{"formula": "Ba3B6O13H2", "sg": "Pc, #7", "case": "at T = 600 K", "xc": "DFT (r2SCAN)", "cubic forces at classical thermal displacements percent of harmonic": 18, "four phonon percent of heat carrying phonons scattering": 27, "tunnelling percent of conductivity": 59}
{"formula": "Mg7CuO8", "sg": "P4/mmm, #123", "xc": "DFT (r2SCAN)", "remark": "has imaginary modes; without LO-TO splitting", "top optical phonon [cm-1]": 620}
{"formula": "CdSiN2", "sg": "Pna21", "case": "electrons", "xc": "r2SCAN+SOC", "Seebeck coefficient at 300 K (doping 1e+18 per cm³) [μV/K]": -351, "Seebeck coefficient at 300 K (doping 1e+19 per cm³) [μV/K]": -166, "Seebeck coefficient at 300 K (doping 1e+20 per cm³) [μV/K]": -48}
{"formula": "clinopyroxene ZnSiO3", "sg": "C2/c", "case": "holes", "xc": "HSE06+SOC", "Seebeck coefficient at 900 K (doping 1e+18 per cm³) [μV/K]": 864, "Seebeck coefficient at 900 K (doping 1e+19 per cm³) [μV/K]": 666, "Seebeck coefficient at 900 K (doping 1e+20 per cm³) [μV/K]": 468, "Seebeck coefficient at 900 K (doping 1e+21 per cm³) [μV/K]": 272}
{"formula": "Ag2TeSeS2", "sg": "Cc", "xc": "r2SCAN+rVV10 and r2SCAN", "elastic constant (C11) [GPa]": 51.5, "elastic constant (C12) [GPa]": 31.1, "elastic constant (C13) [GPa]": 14.9, "elastic constant (C22) [GPa]": 69.2, "elastic constant (C23) [GPa]": 22.7, "elastic constant (C33) [GPa]": 33.1}
{"formula": "MgFeSnO4", "sg": "Imma", "xc": "r2SCAN+U", "remark": "has imaginary modes", "most imaginary phonon frequency [cm-1]": -273, "highest phonon frequency [cm-1]": 668, "highest longitudinal phonon frequency at gamma [cm-1]": 668}
{"formula": "MoSeS", "sg": "P-6m2", "case": "at 300 K", "xc": "r2SCAN+rVV10", "frequency below which heat is carried (50%) [cm-1]": 87, "frequency below which heat is carried (90%) [cm-1]": 151}
{"formula": "AgYOTe", "sg": "P4/nmm, #129", "case": "conduction electrons", "xc": "HSE06+SOC", "highest power factor over relaxation time (300 K) [×10¹⁰ W/(m K² s)]": 23, "highest power factor over relaxation time (600 K) [×10¹⁰ W/(m K² s)]": 64, "highest power factor over relaxation time (900 K) [×10¹⁰ W/(m K² s)]": 94}
{"formula": "AlLaBaO4", "sg": "P212121, #19", "xc": "DFT (r2SCAN)", "specific heat at 300 K [J/(g K)]": 0.384}
{"formula": "CdAg2GeO4", "sg": "I-4, #82", "xc": "hybrid DFT (HSE06)", "electronic permittivity": 4.38, "refractive index": 2.09, "birefringence": 0.053, "reflectance below the gap": 0.125, "electronic polarisability [Å³ per formula unit]": 14.1}
{"formula": "In2BaTe2Se2", "sg": "Cccm, #66", "xc": "r2SCAN+rVV10 and r2SCAN", "strongest Raman line [cm-1]": 157, "strongest Raman line percent of area": 40, "strongest Raman line efficiency [×10⁻⁹ per cm per sr]": 7500, "total Raman efficiency [×10⁻⁹ per cm per sr]": 19000, "mean electronic permittivity": 6.57}
{"formula": "NaSr2PuO6", "sg": "P21/c", "case": "at 600 K", "xc": "DFT (r2SCAN)", "cubic forces at classical thermal displacements percent of harmonic": 19, "four phonon percent of heat carrying phonons scattering": 18, "tunnelling percent of conductivity": 31}